At the PET-OMat-S (machine-learned potential) level, SiNiGe in No. 62 shows a formation energy of -0.13 eV/atom.
As measured, As2Se3 (amorphous) has an optical gap of 1.76 eV (Tauc plot). At the r2SCAN0 level, As2Se3 in P-3m1 shows a computed band gap of 1.63 eV.